{"compound": "monoclinic BaCF", "space_group": "C2/m", "method": "N12", "computed min. direct gap [eV]": 3.676}
{"compound": "tetragonal Sn2MgLu", "space_group": "P4/nmm", "method": "HSE06", "density of states N(E) averaged over approximately EF ± 0.2 eV [states/eV per atom]": 0.447}